Calculated properties

At the r²SCAN level, CaAg4O3 in P1 (remark: the magnetic order is undecided) shows a magnetic moment per atom of 0.01 μ_B/atom.

At the r2SCAN+rVV10 level, BiRh3S6 in P6_3/m shows a magnetic moment per atom of 0.00 μ_B/atom.